Q: What does DFT-r2SCAN give for HfZr2Co9 (R-3m)?
A: The formation energy per atom is -0.06 eV/atom.

Q: What does r²SCAN+D3(BJ) give for In2AlGaO6 (Cm)?
A: The D$_{calc}$ is 5.733 g/cc, the mean NN distance is 1.878 angstrom, the lattice parameter a is 14.75 angstrom, the lattice constant b is 3.238 angstrom, the c-axis lattice parameter is 5.123 angstrom and the lattice parameter β (conventional cell) is 91.17 degrees.

Task: estimate the rVV10 result for a nanosheet of ZrTe$_3$ (P2$_1$/m) (1L).
Answer: energy of cleavage 0.42 J m⁻²

Task: estimate the BEEF-vdW result for GaZn$_2$Nb (P4/mmm).
Answer: DOS within ~0.4 eV of E$_F$ 0.235 states/eV per atom

Q: What does PBEsol+DMFT give for Ni7Zn (Fm-3m)?
A: The largest screened d-shell local moment in the paramagnetic phase is 0.259 Bohr magnetons and the largest equal-time local magnetic moment of any d shell is 1.020 Bohr magnetons.

Q: What does DFT-r2SCAN give for LaYAuSi3 (Fmmm)?
A: The lattice parameter a is 8.211 angstrom, the lattice constant b is 8.661 angstrom and the c-axis lattice parameter is 14.30 angstrom.

Task: estimate the DFT-PBEsol result for $\mathrm{Si_{Ru}}$ in Al$_2$Ru (I4/mmm) (site fraction 1/9).
Answer: substitutional energy 3.32 eV

Q: What does DFT-HSE06 give for a (110)-oriented surface of Mn$_2$NbHf (P4/mmm) (d$_{slab}$ = 8.7 Å)?
A: The DOS within ~0.2 eV of E$_F$ is 0.518 states/eV per atom, the spin polarization near the Fermi level is -20.52 % and the largest local magnetic moment (spin contribution) is 3.519 Bohr magnetons.